## AgMgPdY (F-43m)
hybrid DFT (HSE06) results
remark: doubtful: it includes the strain energy of another functional's geometry
enthalpy of formation: -0.60 eV atom⁻¹